DFT results

* monoclinic P$_2$S$_3$ (P2$_1$/c), scheme: MBD, parts: layers: HSE06+TS (on r²SCAN+rVV10's structures) HSE06+TS exfoliation energy 12.9 meV/Å²
* Te2SO7 (Pmn21), scheme: MBD, parts: layers: HSE06+TS (on r²SCAN+D4's structures) HSE06+TS exfoliation energy 40.3 meV/Å²